First-principles data

Compound & Space group & System & Method & Remark & Result \\
\hline
BaZn₂ & Imma, #74 & - & PBEsol & - & volume 24 Å³/atom \\
Nb₂MnSe₄ & C2/m, #12 & no spin & r2SCAN & doubtful: it includes the strain energy of another functional's geometry & energy relative to the ferromagnetic start 2042 meV per Mn atom \\
Ti₃Ru₂Ir & I4/mmm, #139 & I4/mmm order with 56% unlike pairs & r2SCAN & - & density 10.22 g/cm³; mean distance to the nearest neighbour 2.657 Å; lattice constant a 4.348 Å; lattice constant c 18.50 Å \\
Cr7Ge & Pm-3 & - & r²SCAN+rVV10 & - & reflectance at 589 nm 66.40 %; refractive index at 589 nm 4.261; extinction coefficient at 589 nm 4.801; refractive index at 193 nm 1.222; extinction coefficient at 193 nm 2.559 \\
Sc2S2Te & Immm & - & EV93 & - & calculated band gap 1.1 eV \\
MgZn₃S₄ & P4̄3m, #215 & - & PBEsol & - & formation energy -1.0 eV/atom \\
HfTaAl & P6₃/mmc, #194 & - & HSE06 & - & formation energy -0.3 eV/atom \\
Pt₃CuGe₆ & R3̄m, #166 & +2% uniaxial strain along [0001] & PBEsol & - & volume 17 Å³/atom \\